Task: estimate the r2SCAN-D4//rev-vdW-DF2 result for Al(hfac)3(s) (molecular crystal, space group P21/c, Z = 4 in the primitive cell, hypothetical structure based on the Cr analogue) (remark: the same calculation in rev-vdW-DF2 missed its lab check on differences between like compounds; melting and decomposition are ignored; this method overstates metal-organics' vapor pressures, on average over tenfold; a very soft mode may overstate the entropy and pressure).
Answer: decimal logarithm of the saturated vapour pressure in Pa at 25 °C 1.6

Q: What does PBE0-D4//rev-vdW-DF2 give for solid Zn2(C6H12NS2)4 (C6H12NS2 has SMILES CCN(C(=S)[S-])C(C)C) (molecular crystal, space group P21/c, Z = 2 in the primitive cell) (remark: the same calculation in rev-vdW-DF2 missed its lab check on differences between like compounds; melting and decomposition are ignored; this method overstates metal-organics' vapor pressures, on average over tenfold)?
A: The decimal logarithm of the saturated vapour pressure in Pa at 200 °C is 2.3, the decimal logarithm of the saturated vapour pressure in Pa at 250 °C is 3.9 and the decimal logarithm of the saturated vapour pressure in Pa at 300 °C is 5.1.

Q: What does r2SCAN-D4//rev-vdW-DF2 give for solid Sc(C5HMe4)3 (C5HMe4 has SMILES Cc1c(C)c(C)[cH-]c1C) (molecular crystal, space group R-3, Z = 2 in the primitive cell, hypothetical structure based on the Lu analogue) (remark: the same calculation in rev-vdW-DF2 missed its lab check on differences between like compounds; melting and decomposition are ignored; this method overstates metal-organics' vapor pressures, on average over tenfold)?
A: The decimal logarithm of the saturated vapour pressure in Pa at 25 °C is -4.9, the decimal logarithm of the saturated vapour pressure in Pa at 175 °C is 2.6, the decimal logarithm of the saturated vapour pressure in Pa at 225 °C is 4.0, the decimal logarithm of the saturated vapour pressure in Pa at 275 °C is 5.2 and the sublimation temperature at 1 Torr vapor pressure is 435 K.

Q: What does rev-vdW-DF2 give for bulk crystalline Ti(C5H4tBu)2Cl2 (molecular solid, space group P212121, 4 formula units in the primitive cell) (remark: this method missed its lab check on differences between like compounds; melting and decomposition are ignored; this method overstates metal-organics' vapor pressures, on average over tenfold; this functional's sublimation energies depend on the pseudopotentials)?
A: The decimal logarithm of the saturated vapour pressure in Pa at 25 °C is -8.1, the decimal logarithm of the saturated vapour pressure in Pa at 200 °C is 0.9, the decimal logarithm of the saturated vapour pressure in Pa at 250 °C is 2.4, the decimal logarithm of the saturated vapour pressure in Pa at 300 °C is 3.6 and the sublimation temperature at 1 Torr vapor pressure is 514 K.

Task: estimate the r2SCAN-D4//rev-vdW-DF2 result for solid W(C3H6N2)(CO)5 (C3H6N2 has SMILES [C-]1=[NH+]CCN1) (molecular crystal, space group P-1, Z = 2 in the primitive cell) (remark: the same calculation in rev-vdW-DF2 missed its lab check on differences between like compounds; melting and decomposition are ignored; this method overstates metal-organics' vapor pressures, on average over tenfold; a very soft mode may overstate the entropy and pressure).
Answer: decimal logarithm of the saturated vapour pressure in Pa at 75 °C 0.3

Q: What does rev-vdW-DF2 give for solid Bi(C3HF6O)3(py)2 (C3HF6O has SMILES [O-]C(C(F)(F)F)C(F)(F)F) (molecular solid, space group P32, 3 formula units in the primitive cell) (remark: this method missed its lab check on differences between like compounds; melting and decomposition are ignored; this method overstates metal-organics' vapor pressures, on average over tenfold; a very soft mode may overstate the entropy and pressure; this functional's sublimation energies depend on the pseudopotentials)?
A: The decimal logarithm of the saturated vapour pressure in Pa at 25 °C is -6.5, the decimal logarithm of the saturated vapour pressure in Pa at 125 °C is 0.2, the decimal logarithm of the saturated vapour pressure in Pa at 175 °C is 2.5, the decimal logarithm of the saturated vapour pressure in Pa at 225 °C is 4.2 and the sublimation temperature at 1 Torr vapor pressure is 440 K.

Q: What does rev-vdW-DF2 give for solid Zr2(C6H15NSi)2(NMe2)4 (C6H15NSi has SMILES CC[Si]([N-2])(CC)CC) (molecular crystal, space group P21/c, Z = 2 in the primitive cell, hypothetical structure based on the Ti analogue) (remark: this method missed its lab check on differences between like compounds; melting and decomposition are ignored; this method overstates metal-organics' vapor pressures, on average over tenfold; this functional's sublimation energies depend on the pseudopotentials)?
A: The decimal logarithm of the saturated vapour pressure in Pa at 25 °C is -7.0, the decimal logarithm of the saturated vapour pressure in Pa at 150 °C is 0.5, the decimal logarithm of the saturated vapour pressure in Pa at 200 °C is 2.4, the decimal logarithm of the saturated vapour pressure in Pa at 250 °C is 3.9 and the sublimation temperature at 1 Torr vapor pressure is 466 K.